First-principles data

When the neutral Mn self-interstitial in tetragonal Bi1 Mn1 Na1 in No. 129 (24-atom cell) is calculated with LDA (remark: doubtful: the moment doesn't fit the electron count, so bands are partly filled on this k-mesh), the calculated gap between filled and empty levels is 0.000 eV.

When a neutral vacant O site (site 2 of 2) in α-CuP2O4H4 (44-atom cell) is calculated with HSE06+D3(BJ), the calculated gap between filled and empty levels is 3.087 eV, the net spin moment of the cell is 4 μB and the largest spin moment on one atom is 0.777 μB.

When the neutral N self-interstitial in orthorhombic Cl1 H2 Hg1 N1 in No. 51 (40-atom cell) is calculated with r2SCAN+D3(BJ), the calculated gap between filled and empty levels is 1.470 eV.

When Cl substituting for O (site 6 of 6) in BaV3O8 in P21/m (6.25% Cl) is calculated with r2SCAN+D3(BJ)-ATM, the calculated gap between filled and empty levels is 0.639 eV.

We ran r2SCAN on a neutral Mg-on-Te antisite in Mg2TeO5 in C2/c (48-atom cell) and found that its calculated gap between filled and empty levels is 1.091 eV.

We ran LDA on hexagonal Ge5 Si1 in No. 187 and found that its calculated gap between filled and empty levels is 0.000 eV.

We ran r2SCANh on scrutinyite (lead dioxide) (remark: doubtful: the cell isn't fully relaxed) and found that its calculated gap between filled and empty levels is 0.049 eV.

We ran DD-r2SCANH on Pt replacing Ga in wolframite-type gallium tantalate (25% Pt) and found that its calculated gap between filled and empty levels is 2.055 eV, its net spin moment of the cell is 1 μB and its largest spin moment on one atom is 0.604 μB.

We ran LDA on Fe replacing Sb in tetradymite-type Sb2SeTe2 in No. 166 (1 in 14) and found that its calculated gap between filled and empty levels is 0.000 eV.

We ran HSE06 on a neutral F interstitial in BaCoSe2O8 in R-3 (36-atom cell) and found that its calculated gap between filled and empty levels is 1.127 eV, its net spin moment of the cell is 10 μB and its largest spin moment on one atom is 3.215 μB.

We ran HSE06+D3(BJ) on a neutral S vacancy (3-fold site) in Bi2Sb4S2Te7 in P3m1 (45-atom cell) and found that its calculated gap between filled and empty levels is 0.055 eV.

We ran PBEsol on α-copper(II) orthovanadate and found that its calculated gap between filled and empty levels is 0.000 eV.

We ran HSE06 on Bi replacing Sb in orthorhombic Ba1 In1 Sb1 in No. 62 (1 in 8) and found that its calculated gap between filled and empty levels is 0.000 eV.

We ran LDA on B replacing Ga in orthorhombic ordered In0.75Ga0.25As in No. 38 (1 in 4) and found that its calculated gap between filled and empty levels is 0.065 eV.

When P substituting for S (next to 3 Hf) in HfSn2S2Se4 in P3m1 (1 in 8) is calculated with CAM-B3LYP, the calculated gap between filled and empty levels is 0.000 eV.

When a neutral vacant Mg site (next to 1 Se and 3 Te) in rhombohedral Mg2 Se4 Te1 Zn3 in No. 160 (40-atom cell) is calculated with HSE06, the calculated gap between filled and empty levels is 0.000 eV.